DFT results

- rhombohedral lanthanum aluminate, vanadium-for-aluminum substitution, global-minimum configuration found for each charge state: DD-r2SCAN (remark: not checked against measurements) transition level above valence band (+1/0) 3.03 eV
- cubic boron nitride, Be<sub>B</sub>-V<sub>B</sub> complex, global-minimum configuration found for each charge state: DD-r2SCAN (remark: the pair may not be bound; not checked against measurements) transition level above valence band (-1/-2) 3.15 eV, pressure coefficient of the transition level's height above the valence band (-1/-2) 5 meV/GPa, pressure coefficient of the transition level's depth below the conduction band (-1/-2) -1 meV/GPa
- Al3 As4 In1 (P-43m), B<sub>As</sub> defect, alloy with ordered site occupancies: r2SCAN with HSE06 band edges (remark: not converged with the cell's size; may be too deep; only probably shallow) transition level above valence band (0/-1) 0.23 eV, transition level below conduction band (0/-1) 1.92 eV
- ZB indium phosphide, N<sub>i</sub> defect: r2SCAN+rVV10 with HSE06 band edges (remark: a lower state may be missing; a charge may not be stable) transition level above valence band (+2/+1) 0.06 eV, transition level below conduction band (+2/+1) 1.36 eV
- 4H-SiC (P63mc), Ga on Si's site next to Mg on Si's site, in its lowest form at each charge: HSE06 (remark: the spin is unsure; the pair may not be bound; its two charges lie on unlike sites or axes; not checked against measurements) transition level above valence band (-1/-2) 1.18 eV, pressure coefficient of the transition level's height above the valence band (-1/-2) 3 meV/GPa, pressure coefficient of the transition level's depth below the conduction band (-1/-2) -1 meV/GPa
- ceria (CeO2) (Fm-3m), interstitial Fe: r2SCAN with HSE06 band edges (remark: a lower state may be missing; less sure for a partly filled d or f shell; r2SCAN misplaces the host's 4f levels; an unsure finite-size correction; the host's gap may be too narrow) transition level above valence band (+5/+4) 0.67 eV, transition level below conduction band (+5/+4) 2.96 eV
- Si2CN4 (Aea2), Cr on C's site: r2SCAN with HSE06 band edges (remark: less sure for a partly filled d or f shell; the host's gap may be too narrow; this method missed its lab check) transition level above valence band (+2/+1) 0.58 eV, transition level below conduction band (+2/+1) 5.19 eV, transition level above valence band (+1/0) 2.01 eV, transition level below conduction band (+1/0) 3.76 eV, transition level above valence band (0/-1) 3.67 eV, transition level below conduction band (0/-1) 2.10 eV
- Al1 In1 P2 (P-4m2), vanadium-for-aluminum substitution: DD-RSH-CAM (remark: less sure for a partly filled d or f shell; this method missed its lab check) transition level above valence band (0/-1) 1.45 eV, transition level below conduction band (0/-1) 0.92 eV
- Mg1 Se8 Zn7 (F-43m), Pt<sub>Zn</sub> defect, chemically ordered alloy, 4b site, 4 Se neighbors, mean bond length 2.47 Å: HSE06 (remark: spin-orbit coupling matters here, and is left out; less sure for a partly filled d or f shell; a charge may not be stable; the host's gap may be too narrow) transition level above valence band (-1/-2) 2.46 eV, transition level below conduction band (-1/-2) 0.03 eV
- cubic dysprosia, Co atom occupying a Dy lattice site, Wyckoff 8a site, 6-fold coordinated by O, mean neighbour distance 2.28 Å: r2SCAN with HSE06 band edges (remark: less sure for a partly filled d or f shell; the host's gap may be too narrow; this method missed its lab check) transition level above valence band (+2/+1) 0.73 eV, transition level below conduction band (+2/+1) 4.72 eV, transition level above valence band (+1/0) 1.48 eV, transition level below conduction band (+1/0) 3.97 eV, transition level above valence band (0/-1) 2.42 eV, transition level below conduction band (0/-1) 3.03 eV
- Rh atom inserted into amorphous Ge<sub>2</sub>As<sub>3</sub>Se<sub>5</sub>, mean of per-cell minimum-energy sites: HSE06 on r2SCAN geometries (remark: not checked against measurements; a learned potential made the glass; the guest binds to a flaw of the glass in some cells) transition level above valence band (+3/+1) 0.14 eV, transition level above valence band (+1/-1) 0.91 eV
- alpha-tellurium dioxide (P4<sub>1</sub>2<sub>1</sub>2), Ca<sub>Te</sub> defect: HSE06 (remark: the host's gap may be too narrow) transition level above valence band (0/-2) 1.20 eV, transition level below conduction band (0/-2) 3.00 eV
- alpha-quartz silica, B<sub>Si</sub>-Ge<sub>Si</sub> complex, overall spin moment 1 μB when the defect charge is -2, 0 μB when it is -3, metastable arrangement when it is -3: HSE06 (remark: one charge is never the lowest (negative U); the pair isn't bound at some charges; an unsure charge correction) transition level above valence band (-2/-3) 7.03 eV, transition level below conduction band (-2/-3) 0.79 eV
- B1 magnesium oxide, F<sub>O</sub>-Ti<sub>Mg</sub> complex, global-minimum configuration found for each charge state: r²SCAN (remark: the pair may not be bound; not checked against measurements) transition level above valence band (+2/+1) 3.52 eV, pressure coefficient of the transition level's height above the valence band (+2/+1) -5 meV/GPa, pressure coefficient of the transition level's depth below the conduction band (+2/+1) 66 meV/GPa
- rutile GeO2 (P42/mnm), Tc on Ge's site, net spin 1 μB at charge +2 and 2 μB at charge +1: HISS (remark: this method missed its lab check) transition level above valence band (+2/+1) 0.73 eV, transition level below conduction band (+2/+1) 4.31 eV
- diamond cubic Si (Fd-3m), Au on Si's site next to interstitial vanadium (V, which isn't a vacancy), net spin 2 μB at charge +2 and 1 μB at charge +1: DD-r2SCAN (remark: may be a broken-symmetry spin state) transition level above valence band (+2/+1) 0.06 eV, transition level below conduction band (+2/+1) 1.09 eV